DFT results

compound & symmetry & system & theory & remark & net moment [μB per atom] \\
\hline
tetragonal IrRb$_{4}$O$_{4}$ & I4/m, #87 & - & hybrid DFT (HSE06) & not the ground state & 0.33 \\
trigonal CrCdTlCl$_{6}$ & P312, #149 & (11-20) surface plane, thickness t = 13.0 Å & optB88-vdW & - & 0.33 \\
orthorhombic SnMnCs$_{2}$Te$_{4}$ & Fddd, #70 & (001) surface plane, thickness t = 12.7 Å & HISS & - & 0.62 \\
CeTeCl & P4/nmm & - & PBEsol+SOC & doubtful: the result may have an error that comes from the set-up or the analysis & 0.31 \\